At the r2SCAN meta-GGA level, an O atom (bonded to 3 In and 1 Zn; 3.47 Å from the defect) at interstitial H (charge +1; as a hydroxyl; nearest metals Zn at 2.5 Å, In at 2.6 Å, Ga at 2.9 Å, Zn at 2.9 Å and Zn at 3.1 Å) in amorphous InGaZnO4 generated with a cooling rate of 3 K/ps (remark: such values missed their lab check; a learned potential made the glass; includes a lasting rearrangement of the glass) shows a ¹⁷O QCC (C_Q) of -3.10 MHz and an electric field gradient asymmetry parameter of 0.42. At the transition-state theory on ωB97M-V//r2SCAN+rVV10 level, the reaction Hf(NEtMe)4 → HfC12H32N4(H)* (in which the surface's O-H bond parts, with what it took from the surface in brackets; Hf(NEtMe)4 = tetrakis(ethylmethylamido)hafnium) at a full inhibitor layer of acetic acid (bound by AcOH + OH* → C2H3O2* + H2O; 6.7 per nm²), less one molecule per cell, on amorphous HfO2 with 6.7 OH per 100 Å² of surface (surface cell area 1.19 nm², p = 10 Pa) (remark: not checked against measurements; crowded by its periodic images; one patch of a glass that a learned potential made; with estimated vibrations) shows an Arrhenius activation energy referenced to the adsorbed state at 250 °C of 0.79 eV, a lg(k/s⁻¹) for the reaction starting from the adsorbed state, 250 °C of 5.5 and a log10 of the one-way (forward) rate per site in s⁻¹ at 250 °C, with no reverse reaction of -3.7. According to harmonic transition-state theory on rev-vdW-DF2, the reaction Rh(C2H4)2(acac)* + H* → Rh(C2H4)2* + Hacac* on Rh(211) (Hacac: acetylacetone (enol), acac: acetylacetonate) (remark: this method missed its lab check on barriers; a pose with a barely broken bond is lower; only an estimate, as no saddle converged) has a log10 of the site-normalized backward rate constant in s⁻¹ at unit coverages, 300 °C of -7.3. At the rev-vdW-DF2//r2SCAN+rVV10 level, MoO2Cl2 adsorbed on a full inhibitor layer of aniline (bound by aniline → C6H6N* + H*; 1.4 per nm²) on dried amorphous SiO2, with strained, exposed Si and 1.4 free OH per nm² (1.45 nm² cell) (remark: not checked against measurements; one patch of a glass that a learned potential made; the slab has a lower form) shows an E_ads of the molecule (negative = bound) of -0.58 eV. At the r2SCAN+rVV10 level, a full inhibitor layer of 3-hexyne (bound by hexyne → C6H9* + ½ H2) on bare ruthenium(0001) (1.57 nm² surface unit cell, packing density 3.2 molecules/nm²) (remark: this method missed its lab check on layers' densities and losses) shows a layer-averaged reaction energy per molecule of -2.70 eV and a re-adsorption reaction energy of the least strongly bound molecule of -1.44 eV. At the rev-vdW-DF2 level, the reaction CH3C(O)CHCHCHCHCH* → CH2C(O)CHCHCHCHCH* + H* on Mo(110) shows a carbon-hydrogen distance in the activated complex (bond being broken) of 1.46 Å, a magnitude of the TS imaginary frequency with the slab atoms held fixed of 940 cm^-1, a Bader charge on the adsorbate in the transition state (net) of -2.22 e and a ZPE correction to the forward barrier of -0.15 eV.